YCuSb₂ (101) (P4/nmm), outermost layer Sb, subsurface CuSb
functional: r2SCAN meta-GGA
shift of the outer Sb atoms toward the vacuum, relative to the slab midplane: -0.03 Å